Calculated properties

* zinc-blende GaAs (space group F-43m), Si on Ga's site next to a vacancy of Ga, charge 0, Cs symmetry, local vibrational mode: the highest of 3: r2SCAN meta-GGA (remark: the ground state's spin is unsure) mode frequency (harmonic) 375 cm-1, harmonic vibrational frequency (64-site supercell, single k-point) 373 cm-1, harmonic frequency with the defect's ²⁸Si replaced by ³⁰Si 365 cm-1
* β-Si3N4(0001) with 6.0 NH2 and 6.0 NH per nm², band of the scissor of NH2 bonded to Si (mixed with the scissor of NH2 bonded to Hf; the lower in wavenumber of 2 such; one mode per cell) at the reacting site before the step N-HfCl(NH2)2* + NH3 → N-Hf(NH2)3* + HCl (earlier: HfCl4 binds at N-H and loses Cl as HCl, then NH3 replaces the grafted group's Cl with NH2, releasing HCl (twice)), 1.5 nm² cell: GGA-PBEsol (remark: such values missed their lab check in r2SCAN+rVV10) harmonic normal-mode frequency 1444 cm-1
* monoclinic HfO2 (space group P21/c), La on Hf's site next to interstitial H, charge +1, C1 symmetry, local vibrational mode: the 2nd highest of 2, a bend or wag of H across its bond to O: r2SCAN meta-GGA mode frequency (harmonic) 874 cm-1, harmonic wavenumber after ¹⁶O → ¹⁸O isotopic substitution of one oxygen atom 0.98 Å from the defect's hydrogen 870 cm-1
* hydroxylated α-Al2O3(0001) slab bearing 15.3 bridging OH per square nanometer of surface, band of the bend of OH bonded to two Al and Ru (the lower in wavenumber of 2 such; one mode per cell) at the reacting site after the step Ru(dmbd)(CO)3 → Ru(dmbd)(CO)2* + CO (dmbd = 2,3-dimethylbutadiene), 1.4 nm² per periodic cell: r²SCAN+rVV10 (remark: such values missed their lab check in r2SCAN+rVV10; the product may have lower forms) harmonic normal-mode frequency 870 cm-1